Computed values

- Cu2GeS2Te(100) slab [Imm2, #44], 3.9 Å thick: r2SCAN calculated lowest direct band-gap energy E_dir 0.666 eV
- Cs2MoO2S2 [C2/c]: rSCAN calculated lowest direct band-gap energy E_dir 2.791 eV
- germanium(IV) oxide(100) slab [C2/m, #12], 13.7 Å thick: HISS calculated lowest direct band-gap energy E_dir 5.471 eV [experiment: bulk GeO2 (rutile, P42/mnm): band gap 4.68 eV]
- K2PbSSe [P21/m], (010) surface, 4.3 Å film: HSE06 calculated lowest direct band-gap energy E_dir 2.959 eV
- AgK2Cs3Sb2(11-20) slab [R-3m, #166], 9.3 Å thick: LDA (remark: doubtful: the gap is so narrow that the bands may be crossed or inverted) calculated lowest direct band-gap energy E_dir 0.101 eV
- ordered Hf0.5Ti0.5Se2(110) slab [Imma, #74], 5.2 Å thick: HISS calculated lowest direct band-gap energy E_dir 2.140 eV
- ordered In0.25Al0.75N [R3m, #160]: HSEsol+SOC calculated lowest direct band-gap energy E_dir 2.488 eV
- NaTaBr6 [C2/m]: SG4 calculated lowest direct band-gap energy E_dir 2.002 eV